Simulation summary

Within DFT (LDA), the (11-20) surface of RbCoBiCl6 (space group P312) (10.0 Å film) (remark: doubtful: it includes the strain energy of another functional's geometry) is found to have a surface energy of 0.31 J/m².
Within DFT-PBEsol, a (100)-oriented tetragonal Na3GaI4 surface (space group #139) (16.0 Å thin film) is found to have a surface energy of 0.12 J/m².
a (010)-oriented orthorhombic Cu7Zn2Ga2 surface (space group #44) (16.2 Å thin film) was studied in r²SCAN+rVV10, where its surface energy equals 1.60 J/m².
a (11-20)-oriented hexagonal Ti4InGeC2 surface (space group #187) (4.6 Å thin film) was studied in SevenNet-0 (machine-learned potential), where its surface energy equals 1.86 J/m².